Computed values

- Sc2SiH2 [P-3m1, #164]: DFT (r2SCAN) net spin moment 0.0 Bohr magnetons per atom
- GaNaCs2Sb2 [Ibam, #72]: r2SCAN+rVV10 net spin moment 0.0 Bohr magnetons per atom
- ZnCN2 [R-3m, #166]: hybrid DFT (HSE06) net spin moment 0.0 Bohr magnetons per atom
- La3CaP2Se2 [R-3m, #166]: DFT (r2SCAN) net spin moment 0.0 Bohr magnetons per atom
- TiHfH3 [R3m, #160]: DFT-PBEsol net spin moment 0.0 Bohr magnetons per atom
- NaBF4 [I41/amd, #141]: r2SCAN+rVV10 net spin moment 0.0 Bohr magnetons per atom
- SnZnLi2Te4 [I-4, #82]: DFT (r2SCAN) net spin moment 0.0 Bohr magnetons per atom
- CoLa3N [Pnma, #62]: DFT (r2SCAN) net spin moment 0.0 Bohr magnetons per atom
- Sr2Sb2O2Se3 [C2/m, #12]: r2SCAN+rVV10 net spin moment 0.0 Bohr magnetons per atom
- GaPd5CsTe2 [P4/mmm, #123]: r2SCAN+rVV10 net spin moment 0.0 Bohr magnetons per atom
- InTi3H [Pm-3m, #221]: DFT (r2SCAN) (remark: the magnetic order is undecided) net spin moment 0.0 Bohr magnetons per atom
- Pd3Cs2S4 [Fmmm, #69]: r2SCAN+rVV10 net spin moment 0.0 Bohr magnetons per atom
- Ir2BaBP [P4/nmm, #129]: DFT (r2SCAN) net spin moment 0.0 Bohr magnetons per atom
- Cs2PdSn6 [P-62m]: r2SCAN+rVV10 net spin moment 0.0 Bohr magnetons per atom
- NbY4Te5 [I4/m, #87]: DFT (r2SCAN) net spin moment 0.0 Bohr magnetons per atom
- Pt3Sn2Se6 [R3m]: hybrid DFT (HSE06) net spin moment 0.0 Bohr magnetons per atom
- Li3Si2 [I41/amd, #141]: DFT (r2SCAN) net spin moment 0.0 Bohr magnetons per atom
- PbBrCl [Pnma, #62]: rev-vdW-DF2 net spin moment 0.0 Bohr magnetons per atom
- In2Rh [P4/mmm, #123]: DFT (r2SCAN) net spin moment 0.0 Bohr magnetons per atom
- Zr3Ge [Cmcm, #63]: DFT-PBEsol net spin moment 0.0 Bohr magnetons per atom
- CoKO2 [I-42d, #122]: r2SCAN+U net spin moment 0.0 Bohr magnetons per atom
- RuZrSi [P-62m, #189]: DFT-PBEsol net spin moment 0.0 Bohr magnetons per atom
- Sc2TaMoC4 [P63/mmc]: DFT (r2SCAN) net spin moment 0.0 Bohr magnetons per atom
- NaBiC2O6 [C2/c, #15]: hybrid DFT (HSE06) net spin moment 0.0 Bohr magnetons per atom
- TaAgSe2 [P63mc, #186]: r2SCAN+rVV10 net spin moment 0.0 Bohr magnetons per atom
- Sr2HgSn [Fm-3m]: r2SCAN+rVV10 net spin moment 0.0 Bohr magnetons per atom
- LaCdZn [P-6m2]: DFT-PBEsol net spin moment 0.0 Bohr magnetons per atom
- SbBr3 [Cmcm, #63]: r2SCAN+rVV10 net spin moment 0.0 Bohr magnetons per atom
- ZrBiSbS5 [Cm, #8]: r2SCAN+rVV10 net spin moment 0.0 Bohr magnetons per atom
- Lu2MgPd3 [P4/mmm]: DFT-PBEsol net spin moment 0.0 Bohr magnetons per atom
- HfCu2Ba2Se5 [C2/m, #12]: r2SCAN+rVV10 net spin moment 0.0 Bohr magnetons per atom
- Be5Rh [F-43m, #216]: DFT (r2SCAN) net spin moment 0.0 Bohr magnetons per atom